Calculated properties

## cubic SrNiSi(110) surface in P213, #198, 8.8 Å thick film
HSE06 results
calculated band gap: 0.0 eV

## orthorhombic Sc2Ni2Si(100) surface in Immm, #71, 3.9 Å thick film
r²SCAN+rVV10 results
calculated band gap: 0.0 eV

## tetragonal LaPdAgSn2(100) surface in P4/nmm, #129, 4.6 Å thick film
HISS results
calculated band gap: 0.0 eV

## hexagonal YPt2Sn in P63/mmc, #194
HSE06 results
calculated band gap: 0.0 eV